Calculated properties

A Ga atom (bonded to 4 O; 2.29 Å from the defect) at interstitial H (charge -1; as H on metal; nearest metals Ga at 1.6 Å, Ga at 2.3 Å, Ga at 2.4 Å, Ga at 2.9 Å and In at 3.2 Å) in amorphous In-Ga-O with In:Ga = 1:5 was studied in DFT (r2SCAN) (remark: such values missed their lab check; a learned potential made the glass; usually not the lowest form at this charge), where its C_Q (e²qQ/h) of ⁷¹Ga equals -18.4 MHz and its EFG tensor asymmetry equals 0.52.
A Ga atom (bonded to 4 O at 1.80 to 1.91 Å) in Ga2O3 (amorphous) (pristine structure from quench run 6) was studied in HSE06 on r2SCAN geometries (remark: such values missed their lab check; a learned potential made the glass), where its C_Q (e²qQ/h) of ⁷¹Ga equals -18.7 MHz.